Calculated properties

## SrHBr (P4/nmm)
DFT (r2SCAN) results
G-modulus: 22 GPa
Young's modulus of elasticity: 55 GPa

## MnV2N3 (P-62m)
DFT (r2SCAN) results
G-modulus: 224 GPa
Young's modulus of elasticity: 523 GPa

## PbIF (Pnma)
DD-RSH-CAM with spin-orbit coupling results
theoretical E_gap: 3.4 eV

## Pm4Lu2O9 (Cm)
DFT (r2SCAN) results
remark: 4f levels left out
theoretical E_gap: 4.2 eV

## CuMn4AsTe3 (P2221)
r²SCAN+rVV10 results
volume per atom: 24 A^3/atom

## Li2BaZn2O4 (P4/m)
DFT (r2SCAN) results
theoretical smallest direct band-gap energy E_g,dir: 3.02 eV

## KCuHfTe2S (Cmcm)
r²SCAN+rVV10 results
theoretical E_gap: 0.1 eV

## CsNaFeO3 (Cmcm)
r²SCAN+U results
magnetization M: 0.0 μB per atom

## ZnAl2Se4 (Pm)
HSEsol results
ΔH_f: -0.9 eV atom⁻¹

## Cs4P2O7 (R3m)
DFT (r2SCAN) results
magnetization M: 0.0 μB per atom

## LaNi2GaSi (I4mm)
DFT (r2SCAN) results
volume per atom: 17 A^3/atom

## Hf2CoGa8 (P4/mmm)
DFT (r2SCAN) results
volume per atom: 16 A^3/atom

## Ta4V2Ni3Si3 (Amm2)
DFT (r2SCAN) results
volume per atom: 13 A^3/atom

## Rb2MnCl4 (P21/m)
DFT (PBE) results
theoretical E_gap: 2.8 eV

## Ba2BeBiN (Cmcm)
DFT (r2SCAN) results
density: 4.47 g/cm³
energy relative to competing phases: 163 meV per atom
E_coh per atom: 3.99 eV atom⁻¹

## KCN (P4mm)
hybrid DFT (HSE06) results
theoretical smallest direct band-gap energy E_g,dir: 6.23 eV